HgZn3S4 (P3m1), (11-20) surface, film 9.6 angstroms in thickness
functional: DFT-HSE06
specific surface energy: 0.31 J m-2

Y6CuSe3S2 (C2/m), (010) surface, film 11.9 angstroms in thickness
functional: DFT-r2SCAN
specific surface energy: 1.00 J m-2

Ta6Ru5Rh (C2/m), (100) surface, film 18.7 angstroms in thickness
functional: DFT-HSE06
remark: doubtful: it includes the strain energy of another functional's geometry
specific surface energy: 3.17 J m-2

BaPtSi3 (I4mm), (100) surface, film 6.6 angstroms in thickness
functional: PET-OMAD-S (machine-learned potential)
specific surface energy: 0.90 J m-2

MnCuGa (P-6m2), (11-20) surface, 8.1 Å film
functional: PET-OMat-S (machine-learned potential)
specific surface energy: 1.35 J m-2

Ca4Rh2Zn3 (C2/m), (100) surface, film 14.5 angstroms in thickness
functional: SG4
remark: doubtful: it includes the strain energy of another functional's geometry
specific surface energy: 0.61 J m-2

Ca2SiO4 (C2/c), (001) surface, film 14.9 angstroms in thickness
functional: SevenNet-l3i5 (machine-learned potential)
specific surface energy: 0.67 J m-2

Ba2RhNi2 (R-3m), (11-20) surface, 8.5 Å film
functional: DFT-HSE06
remark: doubtful: it includes the strain energy of another functional's geometry
specific surface energy: 0.75 J m-2

La2WO6 (Pmn2_1), (100) surface, film 11.0 angstroms in thickness
functional: BLYP
remark: doubtful: it includes the strain energy of another functional's geometry
specific surface energy: 0.68 J m-2

Nb3MoCN2 (Immm), (100) surface, 8.7 Å film
functional: DFT-PBEsol
specific surface energy: 1.89 J m-2

YIr2GaSi (P4/nmm), (100) surface, film 6.1 angstroms in thickness
functional: r²SCAN+SOC
specific surface energy: 1.78 J m-2

Zr2TiN2 (C2/m), (010) surface, 6.9 Å film
functional: PET-OMAD-S (machine-learned potential)
specific surface energy: 1.61 J m-2

LiPoO2Br (P21/m), (001) surface, 7.2 Å film
functional: PET-MAD-S 1.6 (machine-learned potential)
specific surface energy: 0.74 J m-2

KPrS2 (R-3m), (11-20) surface, film 4.1 angstroms in thickness
functional: DFT-r2SCAN
specific surface energy: 0.52 J m-2

Pb3SeTe2 (C2/c), (010) surface, film 13.4 angstroms in thickness
functional: HISS
remark: doubtful: it includes the strain energy of another functional's geometry
specific surface energy: 0.27 J m-2

Hf8Sn (I4/mmm), (100) surface, 4.7 Å film
functional: DFT-PBEsol
specific surface energy: 2.09 J m-2

LaAg5Zn7 (C2), (100) surface, film 9.1 angstroms in thickness
functional: DFT-HSE06
remark: doubtful: it includes the strain energy of another functional's geometry
specific surface energy: 1.00 J m-2

Ta4IrCo (P4/mcc), (101) surface, film 3.9 angstroms in thickness
functional: DFT-HSE06
remark: doubtful: it includes the strain energy of another functional's geometry
specific surface energy: 2.92 J m-2

In3Se (R-3m), (11-20) surface, 9.8 Å film
functional: DFT-r2SCAN
specific surface energy: 0.36 J m-2

Fe3Pt2Ni (C2/m), (100) surface, film 19.2 angstroms in thickness
functional: DFT-PBEsol
specific surface energy: 1.77 J m-2

VPd3 (P6_3/mmc), (0001) surface, film 4.4 angstroms in thickness
functional: DFT-PBEsol
specific surface energy: 1.83 J m-2

Mg4Sc3Ag (P4/mmm), (110) surface, film 12.3 angstroms in thickness
functional: r²SCAN+SOC
remark: doubtful: it includes the strain energy of another functional's geometry
specific surface energy: 1.08 J m-2

SrAl2As2 (P6_3/mmc), (11-20) surface, film 8.0 angstroms in thickness
functional: r²SCAN+D3(BJ)-ATM
specific surface energy: 0.94 J m-2

BaFe2Si2 (I4/mmm), (101) surface, film 15.2 angstroms in thickness
functional: DFT-r2SCAN
remark: doubtful: the cells may be in different spin or electronic states, so their differences needn't come from the stated change
specific surface energy: 0.56 J m-2

YInGaN3 (P21), (100) surface, 10.6 Å film
functional: SCAN+rVV10
remark: doubtful: it includes the strain energy of another functional's geometry
specific surface energy: 1.81 J m-2

Y5RuAg4 (P4/mmm), (101) surface, film 10.3 angstroms in thickness
functional: DFT-PBEsol
specific surface energy: 1.36 J m-2

Mn2GaGe (I4mm), (100) surface, film 5.4 angstroms in thickness
functional: DFT-r2SCAN
remark: doubtful: it includes the strain energy of another functional's geometry
specific surface energy: 1.57 J m-2

beta-SnTe, (11-20) surface, film 13.3 angstroms in thickness
functional: vdW-DF2
remark: doubtful: it includes the strain energy of another functional's geometry
specific surface energy: 0.18 J m-2

WPd5Cu4 (P4/mmm), (110) surface, film 7.9 angstroms in thickness
functional: r²SCAN+SOC
remark: doubtful: it includes the strain energy of another functional's geometry
specific surface energy: 1.89 J m-2

SrCuCo2F8 (Cmmm), (010) surface, 3.6 Å film
functional: DFT-PBEsol
specific surface energy: 0.37 J m-2

Cu3InSe4 (I-42m), (100) surface, film 8.4 angstroms in thickness
functional: DFT-HSE06
remark: doubtful: it includes the strain energy of another functional's geometry
specific surface energy: 0.60 J m-2

Ti2Ni3Cu (P-3m1), (11-20) surface, film 8.3 angstroms in thickness
functional: r²SCAN+rVV10
specific surface energy: 2.24 J m-2